Calculated properties

With DFT (LDA), we obtain for orthorhombic IrPtGe2 (Pmn21, #31) a formation energy of -0.47 eV per atom.

With DFT-PBE, we obtain for the (001) surface of NaHg (Cmcm) (10.7 Å film) a surface energy of 0.24 J/m².

With DFT-PBEsol, we obtain for In substituting for Si (In_Si) in kalsilite KAlSiO4 (P31c, #159) (1-in-6 replacement) a substitution energy of 7.93 eV.

Calculations on the (101) surface of FeMn (P4/mmm) (7.9 Å film) with MEAM (force field) yield a surface energy of 1.65 J/m².

Calculations on Si2GeSn (Cm) with DFT-PBEsol yield a computed gap between filled and empty levels of 0.017 eV.

With DFT-r2SCAN, we obtain for Cu substituting for Pt in L11 PtPd (R-3m) (1 in 16) (remark: doubtful) a density of states within about 0.4 eV of the Fermi level of 1.479 states/eV per atom.

Calculations on a two-dimensional crystal of monoclinic W2SSe3 (C2/m, #12) (layer count 2) with r²SCAN+D3(BJ) yield an electron affinity of 3.60 eV.

Calculations on orthorhombic MgGe2O5 (Cmcm, #63) with DFT-r2SCAN yield a mean electron effective mass of 0.32 electron masses.

Calculations on a sheet of AlBN2 with RPBE yield an electron affinity of 1.11 eV.

With DFT-PBEsol, we obtain for NiAs-type NiBi a lattice constant a of 4.105 Å, a lattice constant c of 5.168 Å, a density of 11.79 g/cm³, a mean distance to the nearest neighbour of 2.642 Å and a shortest distance between two atoms of 2.584 Å. In experiments on it, a = 4.07, c = 5.33 Å (anti-NiAs type, 298 K).

With DFT-PBEsol, we obtain for a two-dimensional crystal of CdI2-type HfSe2 (1 ML) a mean electron effective mass of 0.30 electron masses.

With DFT-HSE06, we obtain for the (110) surface of Ge2Sb2Te5 (P-1) (10.1 Å film) (remark: doubtful: the step to a band edge, which was taken from another method's bands, may not hold here) an electron affinity of 4.42 eV.